Calculated properties

gaseous SiCl2Br2, name: dibromodichlorosilane / binary-encounter-Bethe (BEB) theory on Hartree-Fock orbitals with an ωB97M-V threshold (remark: this method missed its lab check) / maximum of the total ionization cross section σ_ion(E) for electron collisions: 15.7 Å²
gaseous ZnI, name: zinc monoiodide / binary-encounter-Bethe (BEB) theory on Hartree-Fock orbitals with an ωB97M-V threshold (remark: this method missed its lab check) / maximum of the total ionization cross section σ_ion(E) for electron collisions: 8.64 Å²
gaseous CClBrI, name: bromochloroiodomethyl radical / binary-encounter-Bethe (BEB) theory on G0W0 levels//ωB97X-D3(BJ) (remark: this method missed its lab check) / maximum of the total ionization cross section σ_ion(E) for electron collisions: 15.0 Å²
gaseous ZrCl2(NMe2)2, name: dichlorobis(dimethylamido)zirconium / binary-encounter-Bethe (BEB) theory on G0W0 levels//ωB97X-D3(BJ) (remark: not checked against measurements) / maximum of the total ionization cross section σ_ion(E) for electron collisions: 28.5 Å² / electron energy at the peak of the ionisation cross section: 72 eV